First-principles data

| Formula | Space group | System | Functional | Remark | Result | expt. |
|---|---|---|---|---|---|---|
| strontium ruthenium oxide (SrRuO3) | P63mc | - | HSE06 | - | calculated band-gap energy 0.00 eV | SrRuO3 (phase not stated): band gap 0 eV (metallic, no gap) |
| TiPt9Cu2 | I4/mmm | I4/mmm order with 56% unlike pairs | r2SCAN | - | E_form -0.41 eV/atom | - |
| Pb3Sn2SeTe4 | Imm2 | - | PET-MAD-S 1.6 (machine-learned potential) | - | volume 33.1 Å^3/atom | - |
| Mg2GaAl2 intermetallic | P2/m | - | HSEsol+SOC | - | volume 18.5 Å^3/atom | - |
| FeCo2Ni9 intermetallic | P4/mmm | P = 4 GPa | PBEsol | - | volume 10.3 Å^3/atom | - |
| CaPdO3 | P63mc | - | PBEsol | - | E_form -1.46 eV/atom | - |
| Pd3Au8 intermetallic | C2/m | - | EAM (force field) | without LO-TO splitting | ω_max(Γ) 147 cm^-1 | - |
| calcium magnesium sulfide (CaMg2S3) | Immm | - | HSE06 | - | cell length a 3.774 Å; b-axis lattice constant 5.438 Å; lattice constant c 11.36 Å; density ρ 2.633 g cm⁻³; nearest-neighbor distance averaged over all atoms 2.611 Å | - |